Calculated properties

rev-vdW-DF2 gives HfTiO4 (space group P-421m) (-1% uniaxial strain along [100]) (remark: doubtful) a conduction-band effective mass of 4.12 mₑ.